DFT results

| Formula | Space group | Case | Functional | Remark | Result |
|---|---|---|---|---|---|
| Hf3Ta2Zr | P4/mmm, No. 123 | - | HSE03 | - | density of states within about 0.2 eV of the Fermi energy 1.460 states/eV per atom |
| TaSbV2O10 | Amm2, No. 38 | - | PET-OMat-S (machine-learned potential) | without LO-TO splitting | highest phonon wavenumber at q = 0 (without LO–TO splitting) 966 cm^-1 |
| SnBi2CaO6 | R3, No. 146 | +1% uniaxial strain along [11-20], other dimensions held | r2SCAN | - | wavenumber of the lowest-lying optical phonon at the Brillouin zone centre (negative if imaginary) 69.19 cm^-1; average electronic part of the relative permittivity 4.997; isotropically averaged refractive index n(λ → ∞) 2.236 |
| Mg2Ti | P6/mmm, No. 191 | - | rSCAN | doubtful: a missing or small moment may come from starting with too little spin, or none | density of states within about 0.2 eV of the Fermi energy 1.275 states/eV per atom; average electron speed at the Fermi level 2.388 10⁵ m/s |
| YFe2Ga2C | P4/mmm | - | PBEsol | - | heat of formation -0.43 eV per atom |
| NbIrSn | F-43m | - | optB88-vdW | - | wavenumber of the lowest-lying optical phonon at the Brillouin zone centre (negative if imaginary) 182.5 cm^-1 |
| ZnTi4 | I4/mmm, No. 139 | -1.2% biaxial strain in the (100) plane | AM05 | - | density of states within about 0.2 eV of the Fermi energy 1.150 states/eV per atom; E_strained − E_unstrained 2.742 meV atom⁻¹; mean in-plane stress σ∥ (positive = tensile) -2.422 GPa |
| Sn3CuBa | I4mm, No. 107 | +1% biaxial strain in the (100) plane, other dimensions held | HSE06 | - | wavenumber of the lowest-lying optical phonon at the Brillouin zone centre (negative if imaginary) 62.52 cm^-1 |
| Cs2SeF2Cl4 | I4/mmm | - | SG4 | doubtful: it includes the strain energy of another functional's geometry | heat of formation -1.52 eV per atom |
| PdNiCo4Fe6 | C2/m, No. 12 | - | PET-OMat-S (machine-learned potential) | - | cell volume per atom 11.9 Å³ per atom |
| SnCdCu2STe3 | Cm, No. 8 | at 1 GPa | PBEsol | without LO-TO splitting | highest phonon wavenumber at q = 0 (without LO–TO splitting) 296 cm^-1 |
| Zn2SnCdTe4 | C2/m, No. 12 | +3% biaxial strain in the (010) plane, other dimensions held | r2SCAN+SOC | - | density of states within about 0.2 eV of the Fermi energy 0.155 states/eV per atom |